Calculated properties

SnRu (P6₃/mmc) by HISS => density of states within about 0.2 eV of the Fermi level 0.391 states/eV per atom, mean Fermi velocity 7.696 10⁵ m/s
RuGe₂Al₆ (P6̄2m) by optB86b-vdW => density of states within about 0.2 eV of the Fermi level 0.275 states/eV per atom
PdMgSrSi₂ (I4̄m2) by r2SCAN => density of states within about 0.2 eV of the Fermi level 0.299 states/eV per atom, Drude plasma energy (mean over directions) 4.401 eV, Drude plasma energy (in the basal plane) 4.444 eV, Drude plasma energy (along c) 4.314 eV, resistivity times mean free path, ρλ (mean over directions) 18.20 10⁻¹⁶ Ω m², resistivity times mean free path, ρλ (in the basal plane) 18.49 10⁻¹⁶ Ω m²
GeSi₆C (R3m), uniaxially strained by +0.8% along [11̄00] by BEEF-vdW => density of states within about 0.2 eV of the Fermi level 0.042 states/eV per atom, energy relative to the unstrained cell 0.548 meV/atom, uniaxial stress, positive in tension 1.229 GPa
Au₅Mn (Cmmm) by PBEsol+SOC => density of states within about 0.2 eV of the Fermi level 0.378 states/eV per atom, largest spin moment on one atom 4.027 μB, largest orbital moment on one atom, in size 0.019 μB
Al₂In₂PN₃ (P3m1) by SCAN => density of states within about 0.2 eV of the Fermi level 0.052 states/eV per atom
AlZr₆C (R3̄) by PBEsol => density of states within about 0.2 eV of the Fermi level 1.009 states/eV per atom, shear modulus (Hill average) 36.31 GPa, Young's modulus (Hill average) 97.69 GPa, elastic constant C11 158.1 GPa, elastic constant C12 77.90 GPa, elastic constant C13 73.07 GPa
Ga₃AlZn₄Sc₂ (C222), lattice fixed to that of Y₂Zn₄AlGa₃ by optB88-vdW => density of states within about 0.2 eV of the Fermi level 0.287 states/eV per atom